Calculated properties

Q: What does transition-state theory on rev-vdW-DF2//r²SCAN+rVV10 (no better than guessing on published processes) give for the initial uptake of tetraisopropoxohafnium with no inhibitor on Mo(110) (clean) vs. a-SiO$_{2}$ (4.1 OH nm⁻²) (precursor at 10 Pa) (remark: this method missed its lab check on sticking probabilities; first steps on ideal surfaces, not a film's selectivity; one patch of a glass that a learned potential made; the slab has a lower form; this approach missed its lab check on selectivity; uptake on Mo(110) may be too high)?
A: The log10(R_Mo(110)/R_SiO$_{2}$) for uptake at 150 °C is 0.0, the log10(R_Mo(110)/R_SiO$_{2}$) for uptake at 250 °C is 0.0 and the log10(R_Mo(110)/R_SiO$_{2}$) for uptake at 350 °C is 0.2.